Computed values

| Formula | Symmetry | experiment | Method | Remark | net magnetization [μB per atom] |
|---|---|---|---|---|---|
| rhombohedral SnNaS2 | R-3m | - | r2SCAN+rVV10 | - | 0.00 |
| B2 CoFe | Pm-3m | saturation moment per atom 2.35 μB (CsCl type (B2), atomically ordered) | revTPSS | - | 2.29 |
| trigonal Y3C2 | P-3m1 | - | r2SCAN+rVV10 | - | 0.00 |
| Ba2SnTe3 | Pnma | - | r2SCAN+rVV10 | - | 0.00 |
| Th2SeI2 | R-3m | - | rev-vdW-DF2 | - | 0.00 |
| orthorhombic InMg2CuS4 | Pmn21 | - | r2SCAN+rVV10 | - | 0.00 |
| L12 Ir3Zr | Pm-3m | - | DFT-r2SCAN | - | 0.00 |
| tetragonal ZnSb2O6 | P42/mnm | - | DFT-r2SCAN | - | 0.00 |
| cubic Ti3GeO8 | P-43m | - | DFT-r2SCAN | - | 0.00 |
| α-MoGe2 | - | - | DFT-r2SCAN | - | 0.00 |
| Fe3Al | I4/mmm | Fe3Al (Fm-3m): saturation moment per atom 1.3 μB | DFT-r2SCAN | - | 1.85 |
| In3PS3 | Cm | - | r2SCAN+rVV10 | - | 0.00 |
| cubic CaSb | Fm-3m | - | DFT-r2SCAN | - | 0.00 |
| triclinic Y5Gd3O12 | P1 | - | DFT-r2SCAN | the magnetic order is undecided | 0.35 |
| tetragonal MnCaGe | P4/nmm | - | DFT-r2SCAN | - | 0.00 |
| trigonal InSb2S3 | P-3m1 | - | r2SCAN+rVV10 | - | 0.00 |